First-principles data

Task: estimate the r2SCAN ΔSCF on r2SCAN+rVV10 geometries result for a Si atom (bonded to 3 H) of intact adsorbed SiH2 on Si(100)-(2×1), with one H on each dimer atom (coverage 0.85 per nm²) (remark: not checked against measurements; at best metastable, as a reacted form is lower).
Answer: Si 2p3/2 CLS relative to Si coordinated to 2 H in an isolated SiH2 molecule -4.08 eV, initial-state term of ΔEB(Si 2p3/2) relative to Si attached to 2 H in SiH2 gas -0.87 eV and final-state component ΔE_final of the Si 2p3/2 shift from Si bonded to 2 H in SiH2 gas -3.21 eV

Q: What does RPBE ΔSCF on r2SCAN+rVV10 geometries give for a Si atom (bonded to 3 H and N; one of 2 alike) of intact adsorbed trisilylamine on bare C54-TiSi2(001) (coverage 0.64 per nm²) (remark: not checked against measurements; the thin slab distorts; the surface is metastable, as it has a lower form; at best metastable, as a reacted form is lower; a bond of the surface opens)?
A: The Si 2p3/2 XPS chemical shift vs. Si bonded to 3 H and N in the free SiH3(NSi2H6) molecule, corrected by adding the work function of the surface without the adsorbate is -2.04 eV.

Q: What does r2SCAN ΔSCF on r2SCAN+rVV10 geometries give for a Si atom (bonded to 4 Cl) of intact adsorbed SiCl4 on bare α-Al2O3(0001) (coverage 0.73 per nm²) (remark: not checked against measurements; at best metastable, as a reacted form is lower)?
A: The Si 2p3/2 CLS relative to Si coordinated to 4 Cl in an isolated SiCl4 molecule is -0.32 eV, the initial-state term of ΔEB(Si 2p3/2) relative to Si attached to 4 Cl in SiCl4 gas is 0.63 eV and the final-state component ΔE_final of the Si 2p3/2 shift from Si bonded to 4 Cl in SiCl4 gas is -0.95 eV.

Q: What does PBEsol ΔSCF on r2SCAN+rVV10 geometries give for a Si atom (in H7NSi3; bonded to 3 H and N, and to 2 W of the surface) of reacted trisilylamine (split into H8NSi3 (on W) and H (on W)) on bare W(110) (coverage 0.88 per nm²) (remark: not checked against measurements; other products may be lower)?
A: The Si 2p3/2 XPS chemical shift vs. Si bonded to 3 H and N in the free SiH3(NSi2H6) molecule, corrected by adding the work function of the surface without the adsorbate is -1.71 eV.

Task: estimate the r2SCAN ΔSCF on r2SCAN+rVV10 geometries result for a Si atom (in Cl2Si; bonded to 2 Cl, and to 3 Ru of the surface) of reacted SiHCl3 (split into Cl2Si (on Ru), H (on Ru) and Cl (on Ru)) on clean Ru(0001) surface (adsorbed at a surface density of 0.99 × 10¹⁴ per cm²) (remark: not checked against measurements; other products may be lower).
Answer: Si 2p3/2 core-level shift relative to Si bonded to H and 3 Cl in gas-phase SiHCl3, with the work function of the adsorbate-free surface added -4.36 eV, initial-state part of the Si 2p3/2 shift (relative to Si bonded to H and 3 Cl in gaseous SiHCl3, after adding the adsorbate-free surface's work function) -0.93 eV and final-state (screening) part of the Si 2p3/2 shift (relative to Si bonded to H and 3 Cl in gaseous SiHCl3, after adding the adsorbate-free surface's work function) -3.43 eV

Task: estimate the RPBE ΔSCF on r2SCAN+rVV10 geometries result for a Si atom (bonded to 3 C and Cl) of intact adsorbed SiMe3Cl on Mo(110), with half a layer of O in threefold hollows (2×1) (coverage 0.89 per nm²) (remark: not checked against measurements; at best metastable, as a reacted form is lower).
Answer: Si 2p3/2 CLS (reference: Si bonded to 3 C and Cl in gaseous SiMe3Cl, adsorbate-free surface WF added) -0.56 eV

Task: estimate the PBEsol ΔSCF on r2SCAN+rVV10 geometries result for a Si atom (bonded to N and 3 C) of intact adsorbed SiMe3(NMe2) on SiO2(101) (α-cristobalite, 4.9 F nm⁻²) (adsorbed at a surface density of 0.61 × 10¹⁴ per cm²) (remark: not checked against measurements).
Answer: chemical shift of the silicon 2p3/2 binding energy relative to Si with one N and 3 C neighbours in N,N-dimethyltrimethylsilylamine vapour 1.26 eV

Task: estimate the HSE06 ΔSCF on r2SCAN+rVV10 geometries result for a Si atom (in F3Si; bonded to 3 F, and to O of the surface) of reacted SiF4 (split into F3Si (on Hf and O) and F (on Hf)) on bare (-111) surface of monoclinic HfO2 (adsorbed at a surface density of 0.76 × 10¹⁴ per cm²) (remark: not checked against measurements; other products may be lower).
Answer: Si 2p3/2 CLS relative to Si coordinated to 4 F in an isolated SiF4 molecule -2.17 eV

Q: What does HSE06 ΔSCF on r2SCAN+rVV10 geometries give for a Si atom (bonded to 3 C and Cl) of intact adsorbed SiMe3Cl on ZrO2(-111) (monoclinic, hydroxylated, bridging OH at 4.5 nm⁻²) (adsorbed at a surface density of 0.75 × 10¹⁴ per cm²) (remark: not checked against measurements; at best metastable, as a reacted form is lower)?
A: The ΔBE(Si 2p3/2) vs. Si bonded to 3 C and 1 Cl in Me3SiCl(g) is -0.46 eV.

Q: What does PBEsol ΔSCF on r2SCAN+rVV10 geometries give for a Si atom (bonded to 3 H, and to 2 Ni of the surface; one of 2 alike) of intact adsorbed Si2H6 on clean NiSi(010) surface (indexed in Pnma with b as the shortest axis) (adsorbed at a surface density of 0.89 × 10¹⁴ per cm²) (remark: not checked against measurements; the thin slab distorts; the surface is metastable, as it has a lower form; at best metastable, as a reacted form is lower)?
A: The chemical shift of the silicon 2p3/2 binding energy relative to Si with 3 H and one Si as neighbours in Si2H6 vapour after adding the work function of the surface without adsorbate is -1.96 eV.

Q: What does r2SCAN ΔSCF on r2SCAN+rVV10 geometries give for a Si atom (in ISi; bonded to I, and to 3 Rh of the surface) of reacted SiI4 (split into ISi (on Rh) and 3 × I (on Rh)) on clean Rh(111) surface (adsorbed at a surface density of 1.01 × 10¹⁴ per cm²) (remark: not checked against measurements; other products may be lower)?
A: The ΔBE(Si 2p3/2) vs. Si bonded to 4 I in gas-phase SiI4, after adding the work function Φ of the adsorbate-free surface is -4.28 eV, the Si 2p3/2 binding-energy shift excluding final-state relaxation, with the pre-adsorption surface work function added (reference: Si bonded to 4 I in gas-phase SiI4) is -1.78 eV and the screening contribution ΔE_scr to the Si 2p3/2 XPS shift from Si with 4 I nearest neighbours in SiI4 vapour, after adding the surface's pre-adsorption work function is -2.50 eV.

Q: What does r2SCAN ΔSCF on r2SCAN+rVV10 geometries give for a Si atom (in SiH3; bonded to 3 H, and to Co and Si of the surface) of reacted Si2H6 (split into SiH3 (on Co) and SiH3 (on Co and Si)) on clean Si-Co-Si trilayer-terminated CoSi2(111) (adsorbed at a surface density of 0.91 × 10¹⁴ per cm²) (remark: not checked against measurements; other products may be lower)?
A: The chemical shift of the silicon 2p3/2 binding energy relative to Si with 3 H and one Si as neighbours in Si2H6 vapour after adding the work function of the surface without adsorbate is -1.39 eV, the initial-state part of the Si 2p3/2 XPS chemical shift relative to silicon with 3 H and one Si as bonded neighbors in Si2H6 vapor (work function of the surface before adsorption added) is 1.58 eV and the final-state contribution ΔE_final to the Si 2p3/2 BE shift from Si bonded to 3 H and Si in gaseous Si2H6 (vacuum-referenced by adding the adsorbate-free surface's work function) is -2.97 eV.

Q: What does HSE06 ΔSCF on r2SCAN+rVV10 geometries give for a Si atom (in ClH2Si; bonded to 2 H and Cl, and to Si of the surface) of the adsorbed product of the step Si-H* + SiH2Cl2 → Si-SiH2Cl* + HCl on H/Si0.5Ge0.5(100)-(2×1) with two H per dimer, one on each atom (adsorbed at a surface density of 0.82 × 10¹⁴ per cm²) (remark: not checked against measurements; one random arrangement of the alloy; the product may have lower forms)?
A: The Si 2p3/2 core-level shift (CLS) referenced to Si with 2 H and 2 Cl neighbors in the free SiH2Cl2 molecule is -3.28 eV.

Task: estimate the r2SCAN ΔSCF on r2SCAN+rVV10 geometries result for a Si atom (in SiH2; bonded to 2 H, and to 2 O of the surface) of reacted SiH2I2 (split into SiH2 (on O), I (on Zn) and I (on In)) on OH-terminated amorphous InGaZnO4 (6.9 OH nm⁻²) (adsorbed at a surface density of 0.86 × 10¹⁴ per cm²) (remark: not checked against measurements; one small patch, and a learned potential made the glass; the surface is metastable, as it has a lower form; other products may be lower).
Answer: Si 2p3/2 core-level shift (CLS) referenced to Si with 2 H and 2 I neighbors in the free SiH2I2 molecule -2.12 eV, initial-state component of the Si 2p3/2 chemical shift with respect to silicon bonded to 2 hydrogen and 2 iodine atoms in gaseous SiH2I2 -1.74 eV and final-state contribution to the Si 2p3/2 core-level shift relative to Si bonded to 2 H and 2 I in gas-phase SiH2I2 -0.38 eV

Task: estimate the r2SCAN ΔSCF on r2SCAN+rVV10 geometries result for a Si atom (in SiH2; bonded to 2 H, and to 4 Cu of the surface) of reacted SiH4 (split into SiH2 (on Cu) and 2 × H (on Cu)) on clean Cu(100) surface (adsorbed at a surface density of 0.99 × 10¹⁴ per cm²) (remark: not checked against measurements; other products may be lower).
Answer: ΔBE(Si 2p3/2) vs. Si bonded to 4 H in gas-phase SiH4, after adding the work function Φ of the adsorbate-free surface -2.47 eV, Si 2p3/2 binding-energy shift excluding final-state relaxation, with the pre-adsorption surface work function added (reference: Si bonded to 4 H in gas-phase SiH4) 1.26 eV and screening contribution ΔE_scr to the Si 2p3/2 XPS shift from Si with 4 H nearest neighbours in SiH4 vapour, after adding the surface's pre-adsorption work function -3.73 eV

Task: estimate the r2SCAN ΔSCF on r2SCAN+rVV10 geometries result for a Si atom (in C5H13O2Si; bonded to 2 O and C, and to N of the surface) of the adsorbed product of the step N-H* + Si(nPr)(OMe)3 → N-Si(nPr)(OMe)2* + MeOH on β-Si3N4(0001) with 6.0 NH2 and 6.0 NH per nm² (coverage 0.67 per nm²) (remark: not checked against measurements; the product may have lower forms).
Answer: core-level Si 2p3/2 binding-energy shift (relative to Si bonded to 3 O and C in gaseous Si(nPr)(OMe)3) -1.54 eV, initial-state part of the Si 2p3/2 shift (relative to Si bonded to 3 O and C in gaseous Si(nPr)(OMe)3) -0.46 eV and final-state (screening) part of the Si 2p3/2 shift (relative to Si bonded to 3 O and C in gaseous Si(nPr)(OMe)3) -1.08 eV

Task: estimate the RPBE ΔSCF on r2SCAN+rVV10 geometries result for a Si atom (in C3H9Si; bonded to 3 C, and to N of the surface) of reacted SiMe3Cl (split into C3H9Si (on N and Ti) and Cl (on Ti)) on bare TiN(100) (coverage 0.86 per nm²) (remark: not checked against measurements; other products may be lower).
Answer: Si 2p3/2 CLS (reference: Si bonded to 3 C and Cl in gaseous SiMe3Cl, adsorbate-free surface WF added) -2.67 eV

Task: estimate the PBEsol ΔSCF on r2SCAN+rVV10 geometries result for a Si atom (in C3H9Si; bonded to 3 C, and to O of the surface) of the adsorbed product of the step O-H* + SiMe3(NMe2) → O-SiMe3* + HNMe2 on (OH + H)/Ge(100)-(2×1) (one pair per dimer, all OH on one side of the row) (adsorbed at a surface density of 0.78 × 10¹⁴ per cm²) (remark: not checked against measurements; the product may have lower forms).
Answer: chemical shift of the silicon 2p3/2 binding energy relative to Si with one N and 3 C neighbours in N,N-dimethyltrimethylsilylamine vapour -0.77 eV

Q: What does PBEsol ΔSCF on r2SCAN+rVV10 geometries give for a Si atom (bonded to O and 3 C) of intact adsorbed SiMe3(OMe) on bare, unpassivated (110) RuAl (adsorbed at a surface density of 1.00 × 10¹⁴ per cm²) (remark: not checked against measurements; at best metastable, as a reacted form is lower; the hole is probably overscreened in this small cell)?
A: The core-level Si 2p3/2 binding-energy shift (relative to Si bonded to O and 3 C in gaseous SiMe3(OMe), after adding the adsorbate-free surface's work function) is -0.12 eV.

Q: What does PBEsol ΔSCF on r2SCAN+rVV10 geometries give for a Si atom (bonded to 2 N and 2 C) of intact adsorbed SiMe2(NMe2)2 on clean Ir(111) surface (adsorbed at a surface density of 0.98 × 10¹⁴ per cm²) (remark: not checked against measurements; the hole is probably overscreened in this small cell)?
A: The core-level Si 2p3/2 binding-energy shift (relative to Si bonded to 2 N and 2 C in gaseous SiMe2(NMe2)2, after adding the adsorbate-free surface's work function) is 1.41 eV.

Q: What does PBEsol ΔSCF on r2SCAN+rVV10 geometries give for a Si atom (in H9NSi3; bonded to 4 H and N, and to O of the surface) of reacted trisilylamine (rearranged) on bare, unpassivated (100) MgO (adsorbed at a surface density of 0.71 × 10¹⁴ per cm²) (remark: not checked against measurements; other products may be lower)?
A: The Si 2p3/2 core-level shift (CLS) referenced to Si coordinated by 3 H and N in gas-phase SiH3(NSi2H6) is -2.64 eV.

Q: What does PBEsol ΔSCF on r2SCAN+rVV10 geometries give for a Si atom (in C6H15NSi; bonded to H and N, and to 3 Co of the surface) of reacted SiH3(NiPr2) (split into C6H15NSi (on Co) and 2 × H (on Co)) on clean Co(0001) surface (adsorbed at a surface density of 1.19 × 10¹⁴ per cm²) (remark: not checked against measurements; other products may be lower)?
A: The Si 2p3/2 XPS chemical shift vs. Si bonded to 3 H and N in the free SiH3(NiPr2) molecule, corrected by adding the work function of the surface without the adsorbate is -1.47 eV.

Task: estimate the RPBE ΔSCF on r2SCAN+rVV10 geometries result for a Si atom (bonded to 2 H, and to 2 Ni of the surface) of intact adsorbed SiH4 on bare NiAl(110) (coverage 1.08 per nm²) (remark: not checked against measurements; partly dissociated, with a bond stretched by over 18%).
Answer: ΔBE(Si 2p3/2) vs. Si bonded to 4 H in gas-phase SiH4, after adding the work function Φ of the adsorbate-free surface -2.30 eV

Task: estimate the RPBE ΔSCF on r2SCAN+rVV10 geometries result for a Si atom (in C2H6Si; bonded to 2 C, and to 2 Al of the surface) of the adsorbed product of the step SiMe3* → SiMe2* + Me* (earlier: SiMe3(NMe2) dissociates at its bond to NMe2) on bare Al(111) (coverage 0.91 per nm²) (remark: not checked against measurements; the product may have lower forms).
Answer: core-level Si 2p3/2 binding-energy shift (relative to Si bonded to N and 3 C in gaseous SiMe3(NMe2), after adding the adsorbate-free surface's work function) -2.64 eV